* NaCl-type ZrP: r2SCAN+SOC + Boltzmann transport (remark: the same calculation in r2SCAN missed its lab check; the mean free path is too short for Boltzmann transport to be reliable) electron mean free path λ at 295 K, from the ρλ product and the phonon-limited resistivity 3.42 nm, λe (current-weighted, T = 295 K) 3.65 nm
* C14 Laves phase LuOs₂: PBEsol + Boltzmann transport (remark: the same calculation in r2SCAN missed its lab check; the mean free path is too short for Boltzmann transport to be reliable) a-axis electron mean free path at 295 K, ρλ/ρph 1.64 nm, EMFP at 295 K, ∥ c (ρλ product / phonon-limited resistivity) 1.62 nm, current-weighted average electronic mean free path in the a direction at 295 K 1.96 nm, current-weighted electron MFP along c at 295 K 1.82 nm
* AuCd-type MoPt: PBEsol + Boltzmann transport (remark: the same calculation in r2SCAN missed its lab check) a-axis electron mean free path at 295 K, ρλ/ρph 4.42 nm, EMFP at 295 K, ∥ b (ρλ product / phonon-limited resistivity) 4.59 nm, EMFP at 295 K, ∥ c (ρλ product / phonon-limited resistivity) 4.38 nm, current-weighted average electronic mean free path in the a direction at 295 K 5.21 nm, current-weighted electron MFP along b at 295 K 5.85 nm, current-weighted electron MFP along c at 295 K 5.57 nm
* CaCu₅ in #191: RPBE + Boltzmann transport (remark: the same calculation in r2SCAN missed its lab check) a-axis electron mean free path at 295 K, ρλ/ρph 16.9 nm, EMFP at 295 K, ∥ c (ρλ product / phonon-limited resistivity) 18.7 nm, current-weighted average electronic mean free path in the a direction at 295 K 19.0 nm, current-weighted electron MFP along c at 295 K 18.6 nm
* L12 TaRh₃ in #221: RPBE + Boltzmann transport (remark: the same calculation in r2SCAN missed its lab check) electron mean free path λ at 295 K, from the ρλ product and the phonon-limited resistivity 10.6 nm, λe (current-weighted, T = 295 K) 12.4 nm
* MgCu2 in Fd-3m: RPBE + Boltzmann transport (remark: the same calculation in r2SCAN missed its lab check) electron mean free path λ at 295 K, from the ρλ product and the phonon-limited resistivity 18.7 nm, λe (current-weighted, T = 295 K) 20.3 nm
* SrPt₃Al₂ in #191: PBEsol + Boltzmann transport (remark: the same calculation in r2SCAN missed its lab check; the lattice has imaginary phonons at 295 K in one or more functionals) a-axis electron mean free path at 295 K, ρλ/ρph 13.0 nm, EMFP at 295 K, ∥ c (ρλ product / phonon-limited resistivity) 14.5 nm, current-weighted average electronic mean free path in the a direction at 295 K 15.0 nm, current-weighted electron MFP along c at 295 K 15.9 nm
* LuOs₂Si₂ in #139: r2SCAN + Boltzmann transport (remark: this method missed its lab check) a-axis electron mean free path at 295 K, ρλ/ρph 6.23 nm, EMFP at 295 K, ∥ c (ρλ product / phonon-limited resistivity) 5.56 nm, current-weighted average electronic mean free path in the a direction at 295 K 6.84 nm, current-weighted electron MFP along c at 295 K 5.92 nm